Calculated properties

r2SCAN molecular dynamics run on initially adsorbate-free Cu(100) slab with Cl added at an areal density of 7.9 nm⁻², recoil ejection of CuCl from the surface, kick along the outward normal to the group CuCl as a whole with ligands that it shared with its neighbours, which has 8 Cu-Cu, 1 Cu-Cl and 3 Cl-Cu bonds to the surface and whose Cu lies 1.66 Å below the highest atom, 1.01 nm² cell at 0 K, one trajectory after a recoil of 6.533 eV finished: maximum retarding force on the recoiling CuCl fragment = 2.44 eV/Å, vertical displacement of CuCl at maximum force = 0.710 Å, polar ejection angle θ of CuCl at the moment of escape = 17 °, lateral center-of-mass kinetic energy of CuCl upon detachment from the surface = 0.06 eV, internal kinetic energy of CuCl at the moment of escape = 0.14 eV, slab kinetic energy as CuCl clears the surface = 0.98 eV